{"compound": "CdIn2SnO6", "space_group": "No. 146", "system": "uniaxial [1-100] strain of -1.5%", "method": "PBEsol", "volume [Å³/atom]": 12.8}
{"compound": "CsRbHCl", "space_group": "No. 160", "system": "-0.8% (0001) biaxial strain", "method": "LC-ωPBE", "calculated smallest direct gap [eV]": 9.716, "energy relative to the unstrained cell [meV/atom]": 0.261, "mean in-plane stress, positive in tension [GPa]": -0.152}